Simulation summary

[r2SCAN0] tetragonal LiBeF3 (I41/a): average volume per atom = 8.5 Å³/atom